Computed values

| Formula | Symmetry | Theory | Average volume per atom [Å^3/atom] |
|---|---|---|---|
| HfZrTaNbSn2 | C2, monoclinic | r²SCAN+SOC | 21.0 |
| Sb2Ga2NAs3 | P3m1, trigonal | r2SCAN meta-GGA | 25.2 |